Calculated properties

Within DFT (r2SCAN), Ca₂BaSe₂S [Imm2, #44] is found to have a mean electronic relative permittivity of 4.847 and a long-wavelength refractive index (mean over directions) of 2.201.
NaLiNb2S4 [P-3m1] was studied in optB88-vdW (remark: without LO-TO splitting), where its top optical phonon equals 443 cm⁻¹.
NbAgCo4 [F-43m] was studied in BEEF-vdW, where its density of states within about 0.4 eV of the Fermi level equals 1.265 states/eV per atom, its spin polarisation near the Fermi level equals -55.44 % and its largest spin moment on one atom equals 1.253 μB.
Within DFT-PBEsol, Al₂InNAs₂ [Cm, #8] (pressurized to 12 GPa) is found to have a lowest optical phonon at the zone centre (negative if imaginary) of 43.72 cm⁻¹.
Within DFT-PBEsol, antiperovskite Mg₃NAs [Pm3̄m, #221] is found to have a lowest optical phonon at the zone centre (negative if imaginary) of 140.4 cm⁻¹.
Within HSEsol, ZrS2 [P63mc] is found to have a calculated smallest direct gap of 2.363 eV.
Cd2SSe [I41/amd] (+0.75% biaxial strain in the (001) plane) was studied in DFT (LDA), where its volume equals 20.9 Å³ per atom.
Hf5Cr [P4/mmm] was studied in AM05, where its density of states within about 0.2 eV of the Fermi level equals 1.386 states/eV per atom, its spin polarisation near the Fermi level equals -24.98 % and its largest spin moment on one atom equals 1.967 μB.
SrAl4S7 [C2/c] (-2% uniaxial strain along [010]) was studied in DFT (r2SCAN), where its lowest optical phonon at the zone centre (negative if imaginary) equals 40.48 cm⁻¹, its mean electronic relative permittivity equals 4.156 and its long-wavelength refractive index (mean over directions) equals 2.038.
NiIr₄ [Immm, #71] was studied in MACE-MPA-0 (machine-learned potential) (remark: without LO-TO splitting), where its top optical phonon equals 189 cm⁻¹.
CuCs₂Cl [Cmcm, #63] was studied in HSE12s, where its calculated band gap equals 0.00 eV.
Within DFT-PBEsol, In₂CO [R3̄m, #166] is found to have a volume of 14.7 Å³ per atom.
Within EV93, Al₂BP₃ [P3m1, #156] (uniaxial strain ε = +2% along [0001]) is found to have a calculated smallest direct gap of 1.510 eV.
Within r2SCAN+rVV10, Sc₂SiGeS₆ [R3, #146] (remark: doubtful: it includes the strain energy of another functional's geometry) is found to have an energy of formation of -1.38 eV per atom.
CuSrO₂ [Cmcm, #63] (under biaxial strain of -3% in the (010) plane) was studied in hybrid DFT (HSE06), where its volume equals 13.8 Å³ per atom.
KH₂SI [Pmma, #51] was studied in DFT (r2SCAN), where its volume equals 30.6 Å³ per atom.